Computed values

hexagonal PdBaO<sub>3</sub> (P6<sub>3</sub>22) by DFT-PBEsol → E<sub>form</sub> -1.5 eV/atom
tetragonal In<sub>3</sub>PSb<sub>2</sub> (I-4m2) by LAK (remark: doubtful: it includes the strain energy of another functional's geometry) → E<sub>form</sub> -0.3 eV/atom
tetragonal AuCu<sub>2</sub>SbSe<sub>4</sub> (I-42m) by LAK (remark: doubtful: it includes the strain energy of another functional's geometry) → E<sub>form</sub> -0.2 eV/atom
spinel In<sub>2</sub>ZnO<sub>4</sub> by vdW-DF → E<sub>form</sub> -1.6 eV/atom
monoclinic SnGeMnTe<sub>4</sub> (Cm) by DFT-PBEsol → E<sub>form</sub> -0.1 eV/atom
tetragonal CuLa<sub>2</sub>CaBa (P4/mmm) by DFT-HSE06 (remark: doubtful: it includes the strain energy of another functional's geometry) → E<sub>form</sub> 0.1 eV/atom
trigonal Mn<sub>3</sub>Hg<sub>3</sub>Se<sub>4</sub>Te<sub>2</sub> (P3m1) by DFT-HSE06 (remark: not the ground state; doubtful: it includes the strain energy of another functional's geometry) → E<sub>form</sub> -0.6 eV/atom
triclinic ZrHf<sub>3</sub>O<sub>8</sub> (P1) by DFT-r2SCAN → E<sub>form</sub> -3.8 eV/atom
tetragonal NiCoRu<sub>2</sub>Y<sub>8</sub> (P422) by DFT-PBEsol → E<sub>form</sub> -0.2 eV/atom
orthorhombic AlW<sub>3</sub>Mo<sub>4</sub> (Pmmm) by MACE-MPA-0 (machine-learned potential) → E<sub>form</sub> 0.0 eV/atom
orthorhombic Sc<sub>4</sub>PSb<sub>3</sub> (Cmmm) by DFT-r2SCAN → E<sub>form</sub> -1.2 eV/atom
tetragonal Al<sub>2</sub>ZnTa (P4/mmm) by DFT-r2SCAN → E<sub>form</sub> -0.2 eV/atom
In4Al3NP6 (R3m) by r²SCAN+rVV10 → E<sub>form</sub> -0.4 eV/atom
tetragonal IrTiGeSi (P4mm) by SG4 → E<sub>form</sub> -0.5 eV/atom
monoclinic Hg<sub>2</sub>Li<sub>2</sub>TeSe (C2/m) by DFT-PBEsol → E<sub>form</sub> -0.6 eV/atom
orthorhombic GaHf<sub>2</sub>In<sub>3</sub>Pd<sub>6</sub> (Cmmm) by r²SCAN+SOC → E<sub>form</sub> -0.7 eV/atom
tetragonal CuPdAsS (P4/nmm) by DFT-r2SCAN → E<sub>form</sub> -0.1 eV/atom
AuInSn (P63mc) by DFT-HSE06 (remark: doubtful: it includes the strain energy of another functional's geometry) → E<sub>form</sub> -0.1 eV/atom
monoclinic InBa<sub>2</sub>Si<sub>3</sub> (Cm) by DFT-HSE06 → E<sub>form</sub> -0.3 eV/atom
monoclinic Zr<sub>3</sub>Hf<sub>5</sub>S<sub>4</sub> (Cm) by optB88-vdW (remark: doubtful: it includes the strain energy of another functional's geometry) → E<sub>form</sub> -1.2 eV/atom
monoclinic Nb<sub>2</sub>GaAlCa<sub>2</sub>O<sub>10</sub> (C2) by DFT-r2SCAN → E<sub>form</sub> -3.0 eV/atom
orthorhombic AlGaTaTi (Pmmm) by DFT-r2SCAN → E<sub>form</sub> -0.4 eV/atom
HfW3Se7Te (P3m1) by MS1 (remark: doubtful: it includes the strain energy of another functional's geometry) → E<sub>form</sub> -0.6 eV/atom
Y2Pt3Si (R-3m) by r²SCAN+SOC → E<sub>form</sub> -1.2 eV/atom